formula, symmetry, system, theory, remark, theoretical Eg [eV], measured
rhombohedral Mg3Pt2In2, R-3m, -, HSE06, -, 0.00, -
hexagonal ZrCu2Pb, P6_3/mmc, using the ZrCu2Sn cell parameters, HSE06, -, 0.00, -
trigonal Cd3Hg2Zn3S8, P3m1, under uniaxial strain of -1.5% in the [0001] direction, HSE06, -, 1.67, -
W3GaC2, P63/mmc, at 16 GPa, MS2, -, 0.00, -
triclinic C10H14N4NiO10, P-1, at p = 6 GPa, HSE06, -, 3.66, -
Ta4RhNi, I422, on the lattice of Ta4RhSn, r²SCAN, -, 0.00, -
CaNb2S6, C2/m, -3% uniaxial strain along [100], HSE06, -, 1.68, -
rhombohedral Zr2WTi2C5, R-3m, at p = 8 GPa, PBEsol, -, 0.00, -
InAlPSb, P21/m, +2% biaxial strain in the (001) plane, PBEsol, -, 0.00, -
SrCaTeO5, P1, -, HSE06, -, 3.85, -
rhombohedral Nb3W3Ga2, R32, +1.5% biaxial strain parallel to (11-20), PBEsol, -, 0.00, -
AsSBr, P-1, -, LDA, "doubtful: the cells may differ in a second way, such as a distortion that only some of them made, so their differences needn't come from the stated change", 1.10, AsSBr (phase not stated): optical gap 2.67 eV (absorption edge)
rhombohedral Na2CuSnCl6, R3, -, r²SCAN, -, 0.00, -
orthorhombic YAlGeO5, Pbam, applied [100]–[001] shear of +2.25%, r²SCAN, -, 4.74, -
LiCd2AlTe4, I-42m, -, LDA, -, 1.43, -
LiAlSiGeO6, P2, -0.5% biaxial strain in the (010) plane, HSE06, -, 6.30, -
CuPt-ordered Ga2PAs, R3m, at p = 1 GPa, GW (G₀W₀@PBE), -, 1.87, "GaP0.5As0.5 (alloy, F-43m) at ambient pressure: band gap 2.05 eV"
C8H9NSe, P-1, at 1.5 GPa, r2SCAN+D3(BJ), -, 2.06, -
Lu2SiSe, R-3m, on the lattice of Sc2SiSe, HSEsol+SOC, -, 0.00, -
rhombohedral ZnIn2Se4 (zinc indium selenide), R3m, -, HSE06+D3, -, 0.81, "ZnIn2Se4 (defect chalcopyrite, I-4): band gap 1.82 eV (298 K)"
monoclinic WMo3SSe7, Pm, -, HSEsol, -, 1.34, -
trigonal Ni2Ag2In5Bi, P3m1, at p = 1 GPa, LDA, -, 0.00, -
trigonal SrCd5P4, P-3m1, -, HSE06, -, 0.57, -
hexagonal LaGdNi4Ga2, P-6m2, -, HSE06, -, 0.00, -